First-principles data

When Al5Mo (P6322) is calculated with r2SCAN, the density of states within about 0.4 eV of the Fermi energy is 0.183 states/eV per atom and the energy per atom referenced to the P321 structure is -3.80 meV atom⁻¹.
We ran OFR2 on TiSn3S4Te4 (C2) (-1.5% biaxial strain in the (100) plane) and found that its density of states within about 0.4 eV of the Fermi energy is 0.384 states/eV per atom.
We ran PBEsol on Ag2Co2CuIr (C2/m) and found that its density of states within about 0.4 eV of the Fermi energy is 0.957 states/eV per atom, its spin polarisation near the Fermi level is -53.63 % and its largest atomic spin magnetic moment is 1.851 μB.
When AuNi9Sn2 (P-3m1) is calculated with LDA, the density of states within about 0.4 eV of the Fermi energy is 1.212 states/eV per atom.